- TiN(111) with a monolayer of O occupying the next N sites and an H:O ratio of 1:3 in that layer, versus amorphous HfO<sub>2</sub> with 6.7 OH per nm², initial uptake of tetrakis(dimethylamido)hafnium after the inhibitor trimethoxy(propyl)silane (100 Pa; a full layer wherever it stays), gas-phase precursor at a pressure of 10 Pa: transition-state theory on optB88-vdW//r²SCAN+rVV10 (no better than guessing on published processes) (remark: r2SCAN+rVV10 missed its lab check on sticking probabilities; first steps on ideal surfaces, not a film's selectivity; one patch of a glass that a learned potential made; the limits are for a further step that takes 1 s or no time; this approach missed its lab check on selectivity; uptake on oxidised TiN may be too high) lower limit of log10 of the uptake rate on oxidised TiN over that on HfO<sub>2</sub> at 150 °C -13.6, upper limit of log10 of the uptake rate on oxidized TiN over that on HfO<sub>2</sub> at 150 °C -3.3